Formula	System	Functional	Remark	Binding energy E<sub>b</sub> for E<sub>F</sub> at midgap (> 0 is attractive) [eV]	Binding energy E<sub>b</sub> for E<sub>F</sub> at the CBM (> 0 is attractive) [eV]
rhombohedral perovskite LaAlO<sub>3</sub>	Vac<sub>O</sub>-Vac<sub>Al</sub> complex	HSE06 hybrid DFT	a level of v_Al–v_O may be missing	1.89	0.35